diamond cubic Si [Fd-3m], Co on Si's site by DD-RSH-CAM (remark: may be too deep; less sure for a partly filled d or f shell; this method missed its lab check) -> ε(0/−1) − Ev 0.76 eV, Ec − ε(0/−1) 0.33 eV; vs experiment: Si (Fd-3m): defect level above the valence band 0.39 eV (for Co, acceptor), defect level below the conduction band 0.4 eV (single crystal, for Co, acceptor, approximate value)
4H-SiC, S_Si, Si_k site, net magnetic moment 0 μB when the charge is +2 and 1 μB when it is +1 by HSE (remark: the same atoms are lower as another defect) -> ε(+2/+1) − Ev 2.09 eV, Ec − ε(+2/+1) 1.05 eV
molybdenite (MoS2) [#194], K_Mo by HSE (remark: not converged with the cell's size; a lower state may be missing) -> ε(−1/−2) − Ev 0.65 eV, Ec − ε(−1/−2) 0.80 eV
ordered In0.125Al0.875N [#8], Pb_In, atomically ordered alloy by DD-RSH-CAM (remark: spin-orbit coupling matters here, and is left out; a charge may not be stable; this method missed its lab check) -> ε(+1/0) − Ev 4.10 eV, Ec − ε(+1/0) 1.13 eV, ε(0/−1) − Ev 4.28 eV, Ec − ε(0/−1) 0.94 eV
zirconium oxide (ZrO2) [#29], Au_i by HSE (remark: a lower state may be missing; spin-orbit coupling matters here, and is left out; the carriers may be the host's own; less sure for a partly filled d or f shell; a charge may not be stable; the host's gap may be too narrow; this method missed its lab check) -> ε(+4/+3) − Ev 0.44 eV, Ec − ε(+4/+3) 5.09 eV
BN [F-43m], Ru on B's site by G₀W₀@r2SCAN + r2SCAN relaxation energies (remark: less sure for a partly filled d or f shell; the host's gap may be too narrow; not converged with the cell's size; not checked against measurements) -> ε(+1/0) − Ev 3.75 eV
HfSiO4 [I41/amd], vacancy of Si, in its lowest form at each charge by HSE (remark: a doubtful state; not checked against measurements) -> ε(−1/−4) − Ev 3.09 eV
ordered Ga0.125Al0.875N [#8], W_i, atomically ordered alloy by DD-RSH-CAM (remark: a lower state may be missing; spin-orbit coupling matters here, and is left out; less sure for a partly filled d or f shell; this method missed its lab check) -> ε(+5/+4) − Ev 0.59 eV, Ec − ε(+5/+4) 5.39 eV, ε(+4/+3) − Ev 1.57 eV, Ec − ε(+4/+3) 4.42 eV, ε(+3/+2) − Ev 2.78 eV, Ec − ε(+3/+2) 3.20 eV
m-HfO2, Ta_i, spin-polarized, total moment 0 μB at charge state +5 and 1 μB at charge state +4 by r²SCAN (remark: the same atoms are lower as another defect; an unsure charge correction; this method missed its lab check) -> ε(+5/+4) − Ev 1.50 eV, Ec − ε(+5/+4) 3.08 eV
alpha-quartz SiO2 [#154], B_Si, spin-polarized, total moment 1 μB at charge state 0 and 0 μB at charge state -1 by DD-r2SCAN -> ε(0/−1) − Ev 3.83 eV, Ec − ε(0/−1) 6.75 eV
Se on Ga's site in free-standing monolayer GaSe by HSE (remark: such values missed their lab check) -> ε(+1/0) − Ev 0.48 eV, Ec − ε(+1/0) 2.37 eV, position of the +1/0 defect transition level relative to E_vac -5.83 eV, ε(0/−1) − Ev 1.15 eV, Ec − ε(0/−1) 1.69 eV, position of the 0/-1 defect transition level relative to E_vac -5.16 eV
zinc selenide (ZnSe), Sb_Se by HSE (remark: the host's gap may be too narrow; not checked against measurements) -> ε(+1/0) − Ev 0.47 eV, Ec − ε(+1/0) 1.95 eV, ε(0/−1) − Ev 0.98 eV, Ec − ε(0/−1) 1.44 eV; vs experiment: ZnSe (F-43m): defect level above the valence band 0.7 eV (for Sb, acceptor, on Se site, first of two levels), defect level above the valence band 0.7 eV (for Sb, acceptor, Se site, first of two levels)
gallium arsenide (GaAs), Ni_i, total spin moment of 1 μB in the +1 charge state and 0 μB in the 0 charge state, with a metastable structure in the 0 charge state by DD-r2SCAN -> ε(+1/0) − Ev 0.39 eV, Ec − ε(+1/0) 0.95 eV
hexagonal La2O3, Cr_La by HSE (remark: less sure for a partly filled d or f shell; r2SCAN misplaces the host's 4f levels; a charge may not be stable; the host's gap may be too narrow; this method missed its lab check) -> ε(+1/0) − Ev 2.84 eV, Ec − ε(+1/0) 2.43 eV, ε(0/−1) − Ev 2.94 eV, Ec − ε(0/−1) 2.34 eV
free-standing monolayer phosphorene with an Ag adatom by dielectric-dependent range-separated hybrid r2SCAN (remark: such values missed their lab check) -> ε(+1/0) − Ev 1.15 eV, Ec − ε(+1/0) 1.00 eV, position of the +1/0 defect transition level relative to E_vac -4.61 eV
indium gallium zinc oxide (InGaZnO4) [#10], H_i–V_Ga center, cation-ordered cell, M = 0 μB at charge 0, M = 1 μB at charge -1, metastable structure in charge state 0 by HISS (remark: one charge is never the lowest (negative U); a lower electronic state was found; one charge would lose its carrier to a band; this method missed its lab check) -> ε(0/−1) − Ev -0.45 eV, Ec − ε(0/−1) 4.49 eV
adatom of S on the S face on free-standing monolayer WSSe (Janus 2H) by HSE (remark: such values missed their lab check) -> ε(0/−1) − Ev 2.56 eV, Ec − ε(0/−1) -0.32 eV, position of the 0/-1 defect transition level relative to E_vac -3.25 eV
N_O defect in a-In-Ga-Zn-O with a cation ratio of In:Ga:Zn = 1:3:2, site-averaged by HSE (remark: a learned potential made the glass; not checked against measurements, and a related check on crystals missed) -> ε(+1/−1) − Ev 1.62 eV
beta-Si3N4 [P63/m], interstitial B by r2SCAN with HSE06 band edges (remark: a lower state may be missing; an unsure finite-size correction; the host's gap may be too narrow) -> ε(+3/+2) − Ev 1.07 eV, Ec − ε(+3/+2) 4.70 eV
rhombohedral BaTiO3 [R3m], B on Ti's site by r2SCAN with HSE06 band edges (remark: the host's gap is unsure; the carriers probably lie mostly on the host's atoms; this method missed its lab check) -> ε(+3/+2) − Ev 0.83 eV, Ec − ε(+3/+2) 3.13 eV
FeSi-type RuSi [#198], Fe_i by DD-RSH-CAM (remark: an unsure finite-size correction; a lower state may be missing; spin-orbit coupling matters here, and is left out; less sure for a partly filled d or f shell; a charge may not be stable; this method missed its lab check) -> ε(+1/0) − Ev 0.13 eV, Ec − ε(+1/0) 0.34 eV, ε(0/−1) − Ev 0.32 eV, Ec − ε(0/−1) 0.15 eV
magnesium oxide (MgO), Pd_i by DD-RSH-CAM (remark: a lower state may be missing; less sure for a partly filled d or f shell; the host's gap may be too wide; this method missed its lab check) -> ε(+3/+2) − Ev 1.44 eV, Ec − ε(+3/+2) 7.09 eV, ε(+2/+1) − Ev 3.31 eV, Ec − ε(+2/+1) 5.22 eV, ε(+1/0) − Ev 4.55 eV, Ec − ε(+1/0) 3.98 eV
Au on Mo's site in free-standing monolayer 2H-MoTe2 by dielectric-dependent range-separated hybrid r2SCAN (remark: such values missed their lab check) -> ε(0/−1) − Ev 1.24 eV, Ec − ε(0/−1) 0.66 eV, position of the 0/-1 defect transition level relative to E_vac -4.15 eV
Mg substituting for W in free-standing monolayer 2H-WS2 by r2SCAN+rVV10 (remark: such values missed their lab check) -> ε(+1/0) − Ev 0.02 eV, Ec − ε(+1/0) 1.96 eV, position of the +1/0 defect transition level relative to E_vac -5.94 eV, ε(0/−1) − Ev 1.02 eV, Ec − ε(0/−1) 0.95 eV, position of the 0/-1 defect transition level relative to E_vac -4.93 eV
zinc oxide (ZnO), Pd_Zn, spin-polarized, total moment 3 μB at charge state +1 and 2 μB at charge state 0 by DD-r2SCAN -> ε(+1/0) − Ev 1.49 eV, Ec − ε(+1/0) 1.86 eV
B-Ta2O5, B_Ta by HSE (remark: the carriers may be the host's own; a charge may not be stable; the host's gap is unsure) -> ε(+4/+3) − Ev 0.44 eV, Ec − ε(+4/+3) 4.32 eV
alpha-Bi2Te3, Ga_Bi by G₀W₀@r2SCAN + r2SCAN+rVV10 relaxation energies (remark: a charge may not be stable; spin-orbit coupling matters here, and is left out; not converged with the cell's size; not checked against measurements) -> ε(0/−2) − Ev 0.69 eV
zinc-blende GaP [F-43m], Mg on Ga's site by r2SCAN with HSE06 band edges + a hydrogenic model with r2SCAN's band mass (remark: this method missed its lab check) -> ε(0/−1) − Ev 0.06 eV, Ec − ε(0/−1) 2.20 eV; vs experiment: GaP (F-43m): defect level above the valence band 0.06 eV (for Mg, acceptor); GaP (zincblende, F-43m): defect level above the valence band 0.0599 eV (for Mg, acceptor, Ga site)
HfZrO4 [Pc], W on Hf's site next to interstitial O, an ordered alloy, in its lowest form at each charge by HSE (remark: not checked against measurements) -> ε(0/−1) − Ev 3.45 eV, d(ET − EV)/dp, 0/-1 level -2 meV/GPa, pressure coefficient of the (0/-1) transition level relative to the conduction band, as depth below the CBM 13 meV/GPa
alpha-Al<sub>2</sub>O<sub>3</sub> [R-3c, #167], Bi-for-Al substitution, ground-state configuration in each charge state by HSE (remark: not checked against measurements) -> ε(+2/+1) − Ev 2.54 eV, d(ET − EV)/dp, +2/+1 level 7 meV/GPa, pressure coefficient of the (+2/+1) transition level relative to the conduction band, as depth below the CBM 44 meV/GPa
YAG (Y3Al5O12) [#230], Ru_i by r2SCAN with HSE06 band edges (remark: a lower state may be missing; less sure for a partly filled d or f shell; a charge may not be stable; the host's gap may be too narrow) -> ε(+2/+1) − Ev 3.86 eV, Ec − ε(+2/+1) 2.40 eV, ε(+1/0) − Ev 4.07 eV, Ec − ε(+1/0) 2.18 eV
nitrogen substituting for oxygen in amorphous indium zinc oxide with In:Zn = 5:1, at the position of a host O atom formerly bound to In (2.06 Å), In (2.13 Å) and In (2.24 Å) by r²SCAN (remark: a learned potential made the glass; not checked against measurements, and a related check on crystals missed; one site in one model; includes a lasting rearrangement of the glass; in a larger cell the conduction band may take its electrons) -> ε(+1/−1) − Ev 1.19 eV